Computed values

## monoclinic hafnium niobium titanium carbide Hf3Nb3TiC7 (space group Cm), neutral carbon vacancy (V_{C}) (site 3 of 7), 42-atom cell, from the pure elements
PBEsol results
formation energy: 0.16 eV

## tetragonal strontium magnesium palladium silicide SrMgPdSi2 (space group I-4m2), neutral antisite palladium on the magnesium sublattice (Pd_{Mg}), 25-atom cell, from the pure elements
TM results
remark: doubtful: it includes the strain energy of another functional's geometry
formation energy: -0.66 eV

## IrRh2CoO8 (space group Cmmm), neutral N interstitial, 24-atom cell, from the pure elements
r2SCAN results
remark: doubtful: it includes the strain energy of another functional's geometry
formation energy: 4.05 eV

## monoclinic intermetallic Ca2Cu7Al3 (space group P2/m), neutral antisite aluminum on the copper sublattice (Al_{Cu}) (site 1 of 5), 24-atom cell, from the pure elements
HSE06 results
remark: doubtful: it includes the strain energy of another functional's geometry
formation energy: -0.37 eV

## tetragonal barium gold tin arsenide Ba2Au3Sn4As (space group P-4m2), neutral antisite gold on the tin sublattice (Au_{Sn}) (site 1 of 3), 30-atom cell, from the pure elements
PET-OMAD-S (machine-learned potential) results
formation energy: 0.60 eV

## Ba2OsH6 (space group Fm-3m), neutral Os vacancy, 36-atom cell, from the pure elements
SCAN results
remark: doubtful: it includes the strain energy of another functional's geometry
formation energy: 5.94 eV

## orthorhombic radium palladium oxide Ra2PdO3 (space group Immm), neutral oxygen vacancy (V_{O}) (next to 2 Pd), 30-atom cell, from the pure elements
PBEsol results
formation energy: 2.95 eV

## tetragonal barium tantalum oxide BaTa5O8 (space group P4/m), neutral oxygen vacancy (V_{O}) (site 2 of 2), 28-atom cell, from the pure elements
r2SCAN results
formation energy: 6.13 eV

## hexagonal intermetallic Mg14NbBi (space group P-6m2), neutral magnesium vacancy (V_{Mg}) (next to 12 Mg), 48-atom cell, from the pure elements
HSE06 results
remark: doubtful: it includes the strain energy of another functional's geometry
formation energy: 0.49 eV

## GaAl2N2As (space group P1), neutral Al-on-As antisite (site 2 of 2), 24-atom cell, from the pure elements
optB88-vdW results
remark: doubtful: it includes the strain energy of another functional's geometry
formation energy: 2.59 eV

## monoclinic In5N2PAs2 (space group Cm), neutral copper interstitial (Cu_{i}), 30-atom cell, from the pure elements
r2SCAN results
formation energy: 0.57 eV

## triclinic cadmium mercury zinc telluride CdHgZn3Te5 (space group P1), neutral mercury interstitial (Hg_{i}), 30-atom cell, from the pure elements
PBEsol results
formation energy: 1.59 eV

## rhombohedral hafnium selenide Hf2Se3 (space group R-3), neutral hafnium vacancy (V_{Hf}) (site 1 of 3), 30-atom cell, Se-rich
PBEsol results
formation energy: -2.36 eV

## monoclinic LaAlGeO5 (space group C2/c), neutral oxygen vacancy (V_{O}) (next to 2 Al), 32-atom cell, from the pure elements
LDA results
remark: doubtful: it includes the strain energy of another functional's geometry
formation energy: 7.09 eV

## hexagonal lithium iridium silicide Li2IrSi3 (space group P63/mmc), neutral nitrogen interstitial (N_{i}), 36-atom cell, from the pure elements
PET-OMAD-S (machine-learned potential) results
formation energy: 0.13 eV

## cubic intermetallic TiNbZn4 (space group F-43m), neutral antisite titanium on the zinc sublattice (Ti_{Zn}), 24-atom cell, from the pure elements
LDA results
remark: doubtful: it includes the strain energy of another functional's geometry
formation energy: 0.33 eV